Relaxed structures from a DFT study of these cases:
- bulk wurtzite Al0.86B0.14N; ordered alloy with zigzag chains of the rarer cation, stress-free
- bulk rock-salt TaN; stress-free
- a shorted capacitor of wurtzite Al0.86B0.14N (0001) between N-ended TaN(111) electrodes; 8 cation planes thick, ordered alloy with zigzag chains of the rarer cation, rock-salt TaN strained to fit the film, single domain

They can include metastable forms, forms that only their symmetry keeps from distorting, and reference structures, such as a clean host or a free molecule. Many lattices were held, and may come from another functional. Learned potentials proposed many of the starting structures, and made any amorphous part.

A periodic stack of film and electrode (48 Al, 8 B, 84 N and 21 Ta atoms), relaxed in r2SCAN+rVV10 with its third lattice vector free:
161
Lattice="8.0151 0 0 -4.021 6.9563 0 -0.5929 -0.2137 29.865" pbc="T T T"
Al 5.291 0.898 0.042
B 0.266 0.419 0.287
N 0.253 0.119 1.734
N 4.505 3.996 1.727
N 2.285 1.818 1.804
N -0.502 3.032 1.78
N 1.762 5.037 1.84
N -1.279 6.165 1.832
N 5.262 1.035 1.877
Al -1.732 4.369 2.249
B 1.753 0.345 2.371
Al 7.009 1.372 2.425
Al 4.015 2.319 2.373
Al 1.227 3.307 2.367
Al 3.519 5.421 2.367
Al 0.516 6.35 2.383
N 1.588 0.342 4.033
N 4.046 2.35 4.242
N 1.259 3.377 4.234
N -1.687 4.308 4.17
N 0.548 6.348 4.25
N 7.087 1.232 4.293
N 3.555 5.567 4.256
B 0.128 0.07 4.752
Al 5.261 1.024 4.802
Al 2.294 1.937 4.787
Al -0.485 3.017 4.787
Al 4.6 4.055 4.788
Al 1.792 5.079 4.793
Al -1.222 6.025 4.754
N 0.264 0.094 6.436
N 5.27 1.032 6.664
N 2.273 1.818 6.68
N -0.518 3.076 6.651
N 4.567 4.005 6.653
N 1.775 5.04 6.662
N -1.271 6.154 6.663
B 1.707 0.358 7.155
Al 7.042 1.342 7.181
Al 4.032 2.305 7.214
Al 1.233 3.33 7.213
Al -1.714 4.389 7.216
Al 3.534 5.452 7.189
Al 0.545 6.358 7.207
N 1.57 0.333 8.857
N -0.922 1.225 9.081
N 4.049 2.345 9.08
N 1.258 3.38 9.075
N -1.678 4.321 9.075
N 3.55 5.568 9.086
N 0.544 6.354 9.072
B 0.122 0.066 9.572
Al 5.275 1.025 9.623
Al 2.29 1.933 9.612
Al -0.482 2.997 9.625
Al 4.587 4.057 9.627
Al 1.789 5.085 9.622
Al -1.219 6.046 9.613
N 0.257 0.091 11.273
N 5.279 1.035 11.485
N 2.271 1.823 11.518
N -0.523 3.062 11.484
N 4.561 4.003 11.486
N 1.772 5.044 11.487
N -1.264 6.157 11.514
B 1.699 0.359 11.989
Al -0.974 1.34 12.034
Al 4.041 2.304 12.046
Al 1.219 3.342 12.04
Al -1.719 4.377 12.044
Al 3.529 5.443 12.029
Al 0.562 6.367 12.044
N 1.559 0.328 13.67
N -0.931 1.221 13.939
N 4.052 2.346 13.918
N 1.225 3.404 13.904
N -1.684 4.311 13.906
N 3.542 5.546 13.933
N 0.57 6.366 13.908
B 0.086 0.038 14.381
Al 2.277 1.968 14.369
Al -1.192 6.031 14.38
Al 5.27 1.035 14.518
Al -0.501 3 14.514
Al 4.599 4.043 14.519
Al 1.782 5.084 14.495
N 0.262 0.046 16.08
B 1.739 0.383 16.345
N 2.181 1.827 16.268
N -1.246 6.237 16.278
N 5.293 1.056 16.389
N -0.581 3.101 16.382
N 4.574 3.948 16.389
N 1.753 5.035 16.378
Al -0.938 1.353 16.997
Al 3.972 2.246 17.032
Al 1.139 3.355 16.963
Al 3.514 5.337 16.953
Al 0.608 6.404 16.983
Al -1.75 4.457 17.065
N -0.036 0.769 18.701
N 3.082 1.76 18.727
N -1.68 5.536 18.749
N 5.813 2.695 18.832
N 0.704 3.657 18.796
N 3.507 4.738 18.804
N 1.133 6.624 18.811
Ta 1.779 0.352 19.801
Ta 2.386 3.352 19.947
Ta 4.659 1.37 19.997
Ta -0.515 2.359 19.963
Ta -2.797 4.338 19.992
Ta 0.053 5.295 19.972
Ta 2.911 6.359 19.966
N 2.852 1.697 21.242
N 0.189 0.701 21.332
N -1.704 5.721 21.348
N 5.867 2.684 21.427
N 0.682 3.712 21.371
N 3.538 4.654 21.374
N 1.225 6.61 21.354
Ta 3.533 0.157 22.558
Ta 6.509 0.933 22.591
Ta 1.371 2.208 22.733
Ta 4.11 2.871 22.68
Ta -1.002 4.14 22.682
Ta 1.874 5.042 22.724
Ta -3.457 5.954 22.717
N 1.806 0.392 23.692
N -0.528 2.392 23.758
N 0.067 5.382 23.803
N 4.79 1.365 23.86
N -2.672 4.294 23.905
N 2.428 3.362 23.968
N 2.994 6.502 24.018
Ta 3.563 4.717 25.031
Ta 1.147 6.603 25.02
Ta -1.865 2.736 25.437
Ta 1.695 0.421 25.685
N 3.441 -0.043 26.162
N 4.348 3.202 26.243
N 1.94 5.254 26.389
N -0.631 3.651 26.473
N -3.555 6.151 26.492
N 5.905 1.046 26.608
N 1.882 2.042 26.727
Ta 3.96 1.618 27.202
Ta 1.052 3.697 27.276
Ta 3.029 6.496 27.764
N 2.712 4.936 28.931
N 3.527 1.992 29.15
N 0.643 3.125 29.206
N -0.033 6.114 29.241
N 0.825 0.068 29.263
N -2.295 4.053 29.307
N 6.544 0.876 29.436
Al 1.716 1.674 29.733
Al -1.125 2.769 29.724
Al 3.996 3.779 29.667
Al -1.811 5.752 29.687
Al 1.101 4.829 29.861
